DFT results

Task: estimate the DFT-r2SCAN result for a Zn atom (neighbours O at 1.93, 1.99 and 2.00 Å; H at 1.70 Å; nearest metal Zn at 2.80 Å; 1.7 Å from the defect) at an O vacancy holding one H (charge 0; as H on metal; the missing O was bonded to 1 Ga and 2 Zn; nearest metals Zn at 1.6 Å, Ga at 1.9 Å, Zn at 1.9 Å, Ga at 3.3 Å and Ga at 3.4 Å) in amorphous Ga-Zn oxide (Ga:Zn = 1:1) (remark: a learned potential made the glass; this form is never the stable one in HSE06).
Answer: spin-up minus spin-down s-electron count in the atomic PAW sphere 0.010 electrons, p-electron spin moment of the atom within its PAW sphere 0.013 electrons and on-site d spin population (PAW sphere) 0.006 electrons

Task: estimate the DFT-r2SCAN result for an In atom (neighbours O at 1.99, 2.09, 2.13, 2.32 and 2.36 Å; nearest metal Zn at 3.10 Å; 4.96 Å from the defect) at an O vacancy with one H 2.3 Å away (charge 0; as H on metal; the missing O was bonded to 2 Ga and 1 Zn; the metals nearest to the vacant site are Ga at 1.6 Å, Zn at 2.6 Å, Ga at 2.9 Å, Zn at 3.4 Å and Ga at 3.4 Å) in amorphous multicomponent oxide with In, Ga and Zn cations in a mole ratio of 2:3:1 (remark: a learned potential made the glass; this form is never the stable one in HSE06).
Answer: spin-up minus spin-down s-electron count in the atomic PAW sphere 0.001 electrons, p-electron spin moment of the atom within its PAW sphere 0.000 electrons and on-site d spin population (PAW sphere) 0.000 electrons

Q: What does HSE06 on r2SCAN geometries give for a Zn atom (neighbours O at 1.85, 1.88 and 1.89 Å; nearest metal Zn at 2.73 Å; 2.55 Å from the defect) at an O vacancy with two H 3.0 Å away (charge +1; as H2; the missing O was bonded to 1 Ga and 2 Zn; the metals nearest to the vacant site are Ga at 1.8 Å, Zn at 2.6 Å, Zn at 2.8 Å, In at 3.1 Å and Ga at 3.7 Å) in reduced-density amorphous InGaZnO4 (ρ = 4.75 g cm⁻³) (remark: a learned potential made the glass; the structure isn't a minimum in HSE06; this form is never the stable one in HSE06)?
A: The spin-up minus spin-down s-electron count in the atomic PAW sphere is 0.000 electrons, the p-electron spin moment of the atom within its PAW sphere is 0.003 electrons and the on-site d spin population (PAW sphere) is 0.006 electrons.

Task: estimate the LAK on r2SCAN geometries result for an In atom (neighbours O at 2.04, 2.07 and 2.20 Å; nearest metal Ga at 3.03 Å; 1.58 Å from the defect) with the most spin in its sphere at an O vacancy with one H 3.2 Å away (charge 0; as H on metal; the missing O was bonded to 1 In and 2 Ga; the metals nearest to the vacant site are In at 1.6 Å, Ga at 2.0 Å, Ga at 2.7 Å, Ga at 3.5 Å and In at 3.7 Å) in amorphous In-Ga-O with In:Ga = 1:1 (remark: a learned potential made the glass; this form is never the stable one in HSE06).
Answer: spin-up minus spin-down s-electron count in the atomic PAW sphere 0.166 electrons, p-electron spin moment of the atom within its PAW sphere 0.121 electrons and on-site d spin population (PAW sphere) -0.009 electrons